{"formula": "cubic intermetallic YMgRh₄", "sg": "F4̄3m", "xc": "r2SCAN", "DOS at the Fermi level [per eV per atom]": 0.64}
{"formula": "triclinic intermetallic Ag₅Al₃", "sg": "P1̄", "xc": "r2SCAN", "DOS at the Fermi level [per eV per atom]": 0.25}
{"formula": "tetragonal intermetallic CaYPd", "sg": "I4mm", "xc": "r2SCAN", "DOS at the Fermi level [per eV per atom]": 0.73}
{"formula": "monoclinic niobium molybdenum telluride NbMoTe₄", "sg": "Pm", "xc": "r2SCAN+rVV10", "DOS at the Fermi level [per eV per atom]": 0.16}
{"formula": "tetragonal intermetallic MoNi₃Zn₂", "sg": "P4/mmm", "xc": "r2SCAN", "DOS at the Fermi level [per eV per atom]": 0.54}
{"formula": "tetragonal ordered Mg₀.₅Zn₀.₅Zr", "sg": "P4mm", "xc": "r2SCAN", "DOS at the Fermi level [per eV per atom]": 0.70}
{"formula": "tetragonal intermetallic PaTc₂Al", "sg": "P4/mmm", "xc": "r2SCAN", "DOS at the Fermi level [per eV per atom]": 0.82}
{"formula": "tetragonal yttrium manganese cobalt silicide Y₂MnCoSi₂", "sg": "P4̄m2", "xc": "r2SCAN", "DOS at the Fermi level [per eV per atom]": 0.53}
{"formula": "rhombohedral intermetallic Pt₅Sn", "sg": "R32", "xc": "r2SCAN", "DOS at the Fermi level [per eV per atom]": 0.69}
{"formula": "monoclinic intermetallic CaCoZn", "sg": "Cm", "xc": "r2SCAN", "DOS at the Fermi level [per eV per atom]": 0.29}
{"formula": "cubic intermetallic Y₄MgIr", "sg": "F4̄3m", "xc": "r2SCAN", "DOS at the Fermi level [per eV per atom]": 1.02}
{"formula": "tetragonal barium platinum oxide BaPt₂O₄", "sg": "I4₁/a", "xc": "r2SCAN", "DOS at the Fermi level [per eV per atom]": 0.48}
{"formula": "trigonal CoGd₂SiI₂", "sg": "P3m1", "xc": "r2SCAN+rVV10", "DOS at the Fermi level [per eV per atom]": 0.29}
{"formula": "Re3N", "sg": "P-6m2", "xc": "r2SCAN", "DOS at the Fermi level [per eV per atom]": 0.42}
{"formula": "rhombohedral PtY₈Se₃S₄", "sg": "R3̄m", "xc": "r2SCAN", "DOS at the Fermi level [per eV per atom]": 0.37}
{"formula": "rhombohedral Tl₆PoO₁₂", "sg": "R3̄", "xc": "r2SCAN", "DOS at the Fermi level [per eV per atom]": 0.030}
{"formula": "orthorhombic zirconium arsenide Zr₃As₂", "sg": "Pnma", "xc": "r2SCAN", "DOS at the Fermi level [per eV per atom]": 0.52}
{"formula": "monoclinic Sc₈P₃Se₄", "sg": "C2/m", "xc": "r2SCAN", "DOS at the Fermi level [per eV per atom]": 0.45}
{"formula": "orthorhombic intermetallic CaLaRh₂Al₄", "sg": "Amm2", "xc": "r2SCAN", "DOS at the Fermi level [per eV per atom]": 0.40}
{"formula": "triclinic intermetallic BaIrGa₃", "sg": "P1̄", "xc": "r2SCAN", "DOS at the Fermi level [per eV per atom]": 0.21}
{"formula": "orthorhombic lanthanum magnesium gallium selenide La₂MgGaSe₅", "sg": "Cmc2₁", "xc": "r2SCAN+rVV10", "DOS at the Fermi level [per eV per atom]": 0.22}
{"formula": "orthorhombic intermetallic Dy₂Al", "sg": "Pnma", "xc": "r2SCAN", "DOS at the Fermi level [per eV per atom]": 0.75}
{"formula": "orthorhombic intermetallic Mg₅InGa₂", "sg": "Imm2", "xc": "r2SCAN", "DOS at the Fermi level [per eV per atom]": 0.37}
{"formula": "cubic intermetallic TiNiRhGa", "sg": "F4̄3m", "xc": "r2SCAN", "DOS at the Fermi level [per eV per atom]": 0.16}